Q: What does DFT-PBEsol give for Y,H-codoped polar orthorhombic ZrO2 (Pca2₁) with Y on 3.12% of cation sites and H on 1.56% of anion sites (zero external stress, one special quasi-random Zr31YO63H cell, domain-wall-free switching with interchange of the spacer and polar layers) (remark: the same calculation in r2SCAN+rVV10 missed its lab check; real films switch at far lower fields)?
A: The intrinsic coercive field from the path's steepest slope (forward) is 9.6 MV/cm and the intrinsic coercive field from the path's steepest slope (backward) is 9.3 MV/cm.

Q: What does r2SCAN+rVV10 give for polar orthorhombic (Pca21) HfO2 with Sc on 6.25% of the cation sites and compensating vacancies on 1.56% of the O sites (uniform switching through the tetragonal structure, (111) film, ε_biax = +3%, one quasirandom Hf30Sc2O63 cell) (remark: this method missed its lab check; the tetragonal structure is distorted; real films switch at far lower fields)?
A: The intrinsic coercive field from the path's steepest slope (forward) is 16.9 MV/cm and the intrinsic coercive field from the path's steepest slope (backward) is 18.8 MV/cm.

Task: estimate the r2SCAN+rVV10 result for orthorhombic (oIII, Pca2_1) HfO2 with 1.56% of its oxygen sites left vacant without charge compensation ((001) film, 0% biaxial strain, Hf32O63 supercell, uniform switching with polar and spacer layers exchanging roles) (remark: this method missed its lab check; real films switch at far lower fields).
Answer: intrinsic coercive field from the path's steepest slope (forward) 19.4 MV/cm and intrinsic coercive field from the path's steepest slope (backward) 17.2 MV/cm

Q: What does r2SCAN+rVV10 give for Sr/Nb co-substituted Pca2₁ ZrO2 (Sr on 3.12% of cation sites, Nb on 6.25% of cation sites) (zero external stress, one special quasi-random Zr29Nb2SrO64 cell, domain-wall-free switching with interchange of the spacer and polar layers) (remark: this method missed its lab check; real films switch at far lower fields)?
A: The intrinsic coercive field from the path's steepest slope (forward) is 8.9 MV/cm and the intrinsic coercive field from the path's steepest slope (backward) is 8.7 MV/cm.

Task: estimate the DFT (LDA) result for yttrium-doped wurtzite AlN (8.33% of cation sites) with dopants filling consecutive basal planes in turn (stress-free conditions, Al44Y4N48 computational cell, concerted polarization reversal of the whole cell via the layered hexagonal geometry) (remark: the same calculation in r2SCAN+rVV10 missed its lab check; real films switch at far lower fields).
Answer: intrinsic coercive field from the path's steepest slope (forward) 25.7 MV/cm and intrinsic coercive field from the path's steepest slope (backward) 25.7 MV/cm

Q: What does r2SCAN+rVV10 give for Zn-Ti co-doped wurtzite AlN with 16.7% Zn and 16.7% Ti on the cation sites (ε = -3% (biaxial), (0001) film, Al32Zn8Ti8N48 SQS supercell, collective wurtzite-to-wurtzite inversion via the layered-hexagonal geometry) (remark: this method missed its lab check; real films switch at far lower fields)?
A: The intrinsic coercive field from the path's steepest slope (forward) is 45.3 MV/cm and the intrinsic coercive field from the path's steepest slope (backward) is 43.5 MV/cm.

Q: What does DFT (r2SCAN) give for polar orthorhombic (Pca21) HfO2 with Al on 12.5% of the cation sites and compensating vacancies on 3.12% of the O sites ((001) film, -2% biaxial strain, Hf28Al4O62 SQS cell, homogeneous polarization switching via Pbcm with O crossing the cation planes) (remark: the same calculation in r2SCAN+rVV10 missed its lab check; a more distorted form of the stress-free polar phase is lower; real films switch at far lower fields)?
A: The intrinsic coercive field from the path's steepest slope (forward) is 19.5 MV/cm and the intrinsic coercive field from the path's steepest slope (backward) is 18.8 MV/cm.

Task: estimate the DFT (LDA) result for polar orthorhombic (Pca21) HfO2 with Nd on 6.25% of the cation sites and compensating vacancies on 1.56% of the O sites (-2% biaxially strained (001) film, disorder represented by a single Hf30Nd2O63 SQS, concerted polarization flip, polar and spacer layers exchanging roles) (remark: the same calculation in r2SCAN+rVV10 missed its lab check; real films switch at far lower fields).
Answer: intrinsic coercive field from the path's steepest slope (forward) 14.5 MV/cm and intrinsic coercive field from the path's steepest slope (backward) 6.7 MV/cm

Q: What does DFT (LDA) give for Li-Hf co-doped wurtzite AlN with 4.17% Li and 8.33% Hf on the cation sites (0 GPa, one Al42Hf4Li2N48 quasirandom supercell, spatially uniform +P to −P switching through P6_3/mmc) (remark: the same calculation in r2SCAN+rVV10 missed its lab check; real films switch at far lower fields)?
A: The intrinsic coercive field from the path's steepest slope (forward) is 18.8 MV/cm and the intrinsic coercive field from the path's steepest slope (backward) is 18.6 MV/cm.

Q: What does DFT (r2SCAN) give for polar orthorhombic (Pca21) HfO2 with Gd on 6.25% of the cation sites and compensating vacancies on 1.56% of the O sites ((111) film at -3% biaxial strain, one quasi-random Hf30Gd2O63 cell, uniform polarization reversal with oxygen crossing the cation planes, through Pbcm) (remark: the same calculation in r2SCAN+rVV10 missed its lab check; real films switch at far lower fields)?
A: The intrinsic coercive field from the path's steepest slope (forward) is 15.7 MV/cm and the intrinsic coercive field from the path's steepest slope (backward) is 16.2 MV/cm.

Task: estimate the DFT (LDA) result for polar orthorhombic (Pca21) HfO2 with Mg on 6.25% of the cation sites and compensating vacancies on 3.12% of the O sites (uniform switching through the tetragonal structure, (111) film, ε_biax = -2%, one quasirandom Hf30Mg2O62 cell) (remark: the same calculation in r2SCAN+rVV10 missed its lab check; the tetragonal structure is distorted; real films switch at far lower fields).
Answer: intrinsic coercive field from the path's steepest slope (forward) 11.7 MV/cm and intrinsic coercive field from the path's steepest slope (backward) 7.2 MV/cm

Q: What does r2SCAN+rVV10 give for polar orthorhombic (Pca21) HfO2 with Eu on 12.5% of the cation sites and compensating vacancies on 3.12% of the O sites (stress-free, one quasi-random Hf28Eu4O62 cell, uniform polarization reversal with the polar and spacer layers swapping roles) (remark: this method missed its lab check; real films switch at far lower fields)?
A: The intrinsic coercive field from the path's steepest slope (forward) is 10.1 MV/cm and the intrinsic coercive field from the path's steepest slope (backward) is 2.3 MV/cm.